First-principles data

Task: estimate the DFT-LDA result for the Sc-Pt-Bi compound Sc6PtBi2 [P31m].
Answer: density of states within about 0.4 eV of the Fermi energy 1.262 states/eV per atom

Q: What does HSE06 hybrid DFT give for carbon substituting for germanium in ordered Sn0.125Ge0.125Si0.75 [Amm2] (1/4 substitution)?
A: The calculated widest band gap in the vicinity of the Fermi level is 0.355 eV and the calculated highest occupied to lowest unoccupied eigenvalue gap is 0.355 eV.